r2SCAN gives rhombohedral Al5InN4Sb2 [R3, No. 146] a volume of 18 Å³ per atom.
PBEsol predicts that rhombohedral TiHfGe2 [R-3m, No. 166] has a volume of 18 Å³ per atom.
vdW-DF-cx gives SrAuZnGa2 [I-4m2] a volume of 21 Å³ per atom.
LDA predicts that orthorhombic Cu2Rb2TeSe [Amm2, No. 38] has a volume of 32 Å³ per atom.
PET-OMat-S+D3(BJ) (machine-learned potential) gives tetragonal Li4Cs2Br5Cl [I-42m, No. 121] (pressurized to 0.5 GPa) a volume of 28 Å³ per atom.
PBEsol gives trigonal W3Ta2Nb [P-3m1, No. 164] a volume of 16 Å³ per atom.
HSE06 predicts that A15 Mo3Al [Pm-3n] has a volume of 15 Å³ per atom.
MACE-MPA-0 (machine-learned potential) gives tetragonal SnZnP2 [P-4m2, No. 115] a volume of 23 Å³ per atom.